Calculated properties

At the PBE level, In3GaAs4 (R3m) (+1.2% uniaxial strain along [0001]) shows a lattice constant a of 4.294 angstrom, a cell length c of 42.66 angstrom, a ρ of 5.220 g/cc, a mean distance to the closest neighbouring atom of 2.612 angstrom, a d_min(Ga–first shell) of 2.508 angstrom and a distance from gallium to the furthest atom in its first coordination sphere of 2.595 angstrom.

At the PET-OMat-S (machine-learned potential) level, Ti3Zn (Pmm2, no. 25) (-0.75% (001) biaxial strain) shows a volume of 16 A^3/atom.

According to PET-OMat-S (machine-learned potential), InGa2P3 (P3m1, no. 156) has a volume of 23 A^3/atom.

According to rev-vdW-DF2, ZnSnO3 (R3m, no. 160) (biaxially strained by +2.4% in the (0001) plane, cell otherwise fixed) has a softest optical mode frequency at q = 0 (negative if unstable) of 114.1 1/cm.

According to PBE, A7 Sb (remark: doubtful) has a N(E) within ~0.2 eV of E_F of 0.086 states/eV per atom.

According to SCAN, TaS4 (P4/mcc, no. 124) has a N(E) within ~0.2 eV of E_F of 0.201 states/eV per atom.

At the PET-OMat-S (machine-learned potential) level, NbW2Re (P4mm, no. 99) shows a volume of 16 A^3/atom.

At the PET-OMAD-S (machine-learned potential) level, ZrWO4F2 (Pmmm, no. 47) shows a bulk modulus B_0 of 146 GPa.

At the PBEsol level, Na2NiO2 (Immm, no. 71) (uniaxially strained by +2% along [100]) shows a softest optical mode frequency at q = 0 (negative if unstable) of 141.2 1/cm.

According to HSE06@PBE, a nanosheet of MoS2 has an IP of 6.1 eV.

At the PBEsol level, Fe4CdB4Pb (Cmmm, no. 65) (at a pressure of 16 GPa) shows a computed energy gap of 0.0 eV.

At the HSE06 level, ordered CsGeCl1.5Br1.5 (P-4m2, no. 115) shows a computed energy gap of 1.4 eV.

According to rSCAN, CuZnS2 (Pmc21) has a N(E) within ~0.2 eV of E_F of 0.665 states/eV per atom.

At the PBEsol level, ordered Sn0.125Si0.875 (P3m1, no. 156) shows a softest optical mode frequency at q = 0 (negative if unstable) of 56.18 1/cm.

At the r2SCAN+rVV10 level, Ti3SSe5 (P3m1) (remark: doubtful: it includes the strain energy of another functional's geometry) shows an E_form of -1.4 eV/atom.

According to PBEsol, K3Cl2Br (I4/mmm, no. 139) has a bulk modulus B_0 of 17 GPa.

At the PBEsol level, B20 RuGe (P213) (remark: without LO-TO splitting) shows a highest phonon wavenumber at q = 0 (without LO–TO splitting) of 301 1/cm.

At the GW (G₀W₀@PBE) level, thortveitite-type Mg2As2O7 (uniaxially strained by +1.6% along [100]) shows a computed energy gap of 5.9 eV.

According to revPBE, WMo6C7 (Cm, no. 8) (-2% (100) biaxial strain) has a N(E) within ~0.4 eV of E_F of 0.213 states/eV per atom.

At the PET-OMat-S+D3(BJ) (machine-learned potential) level, ordered In0.5Ga0.5S (P-3m1, no. 164) (remark: without LO-TO splitting) shows a highest phonon wavenumber at q = 0 (without LO–TO splitting) of 322 1/cm.

According to PBE, BiNiO3 (R3c, no. 161) (+1.5% (11-20) biaxial strain) has a volume of 12 A^3/atom.

At the MACE-MPA-0 (machine-learned potential) level, WAl2 (I41/amd, no. 141) (at a pressure of 4 GPa) shows a volume of 15 A^3/atom.

According to LDA, Ti3NiSi4 (Pm, no. 6) (uniaxially strained by -0.75% along [001]) has a N(E) within ~0.2 eV of E_F of 0.477 states/eV per atom, an elastic strain energy of 0.060 meV per atom and a uniaxial stress σ (positive in tension) of -0.360 GPa.

At the HSE06@PBE level, AsNbO4 (P-1, no. 2) shows a computed energy gap of 3.8 eV.